First-principles data

According to transition-state theory on ωB97M-V//r2SCAN+rVV10, the reaction Mo(CO)6 → MoC6O6(NH2)* (in which the surface's Si-N bond parts, with what it took from the surface in brackets) at a full inhibitor layer of butanoic acid (bound by nPrCOOH + NH2* → C4H7O2* + NH3; 4.3 per nm²) on amorphous Si3N4 with surface densities of 4.3 NH2 and 4.3 NH per nm² (1.16 nm² surface unit cell, gas-phase pressure of 10 Pa) (remark: not checked against measurements; an unconfirmed saddle; its edge-sharing tetrahedra may be unusually reactive; one patch of a glass that a learned potential made; the slab has a lower form; with estimated vibrations) has a log10 of the rate constant of the reaction from the adsorbed state in s⁻¹ (250 °C) of -12.1. According to transition-state theory on HSE06-D3(BJ)//r2SCAN+rVV10, the reaction [C7H17NO2Si]H* + HfCl4 → [C7H17NO2Si]HfCl3* + HCl at a full inhibitor layer of (3-aminopropyl)triethoxysilane (bound by APTES + H* → SiC7H18NO2* + C2H6O; 1.4 per nm²) on a-SiO2 (4.1 OH/nm²) (1.45 nm² surface unit cell, gas-phase pressure of 10 Pa) (remark: not checked against measurements; from a constrained structure, not a true saddle; one patch of a glass that a learned potential made; the products lie above the transition state; the slab has a lower form; with estimated vibrations) has a log10 of the rate constant of the reaction from the adsorbed state in s⁻¹ (250 °C) of 2.8. At the transition-state theory on optB88-vdW//r2SCAN+rVV10 level, the reaction WCl5 → WCl4* + Cl* at a full inhibitor layer of acetic acid (bound by AcOH → C2H3O2* + ½ H2; 7.4 per nm²) on bare tungsten(110) (1.48 nm² surface unit cell, gas-phase pressure of 10 Pa) (remark: not checked against measurements; from a constrained structure, not a true saddle; the adsorbed precursor is ionized, so this holds only at about one per cell; with estimated vibrations) shows a log10 of the rate constant of the reaction from the adsorbed state in s⁻¹ (400 °C) of -27.5. According to transition-state theory on rev-vdW-DF2//r2SCAN+rVV10, the reaction O-[C6H11]* + Ru(EtCp)2 → O-Ru(EtCp)* + [C6H11]EtCp (Ru(EtCp)2 = bis(ethylcyclopentadienyl)ruthenium) at a full inhibitor layer of 3-hexyne (bound by hexyne + H* → C6H11*; 2.5 per nm²) on a-HfO2 (6.7 OH/nm²) (1.19 nm² surface unit cell, gas-phase pressure of 10 Pa) (remark: not checked against measurements; an unconfirmed saddle; one patch of a glass that a learned potential made; with estimated vibrations) has a log10 of the rate constant of the reaction from the adsorbed state in s⁻¹ (250 °C) of -22.4. According to transition-state theory on optB88-vdW//r2SCAN+rVV10, the reaction O-H* + MoCl5 → O-MoCl4* + HCl at a full inhibitor layer of isopropanol (bound by iPrOH + OH* → C3H7O* + H2O; 3.6 per nm²), less one molecule per cell, on a-Al2O3 (7.2 OH/nm²) (1.11 nm² surface unit cell, gas-phase pressure of 10 Pa) (remark: not checked against measurements; one patch of a glass that a learned potential made; the slab has a lower form; with estimated vibrations) has a log10 of the rate constant of the reaction from the adsorbed state in s⁻¹ (400 °C) of 7.6. According to transition-state theory on optB88-vdW//r2SCAN+rVV10, the reaction [C5H7O2]* + Ru(C6H6)(chd) → [C5H7O2]Ru(C6H6)* + chd (Ru(C6H6)(chd) = (benzene)(1,3-cyclohexadiene)ruthenium) at a full inhibitor layer of acetylacetone (enol) (bound by Hacac → C5H7O2* + ½ H2; 2.5 per nm²) on bare Ru(0001) (1.57 nm² cell, gas at 10 Pa) (remark: not checked against measurements; from a constrained structure, not a true saddle; with estimated vibrations) has a log10 of the rate constant of the reaction from the adsorbed state in s⁻¹ (250 °C) of -13.4.